Calculated properties

1. adsorbate-free (111) surface of CoSi2 with Si/Co/Si as its top three atomic layers, C atom (in C2H5; bonded to 3 H and C) of reacted ZnEt2 (split into C2H5Zn (on Co and Si) and C2H5 (on Si)), coverage 0.91 per nm²: r2SCAN+rVV10 (remark: other products may be lower) bond length C-H 1.09 Å, bond length C-C 1.52 Å, height above the adsorbate-free surface's top heavy atom 2.7 Å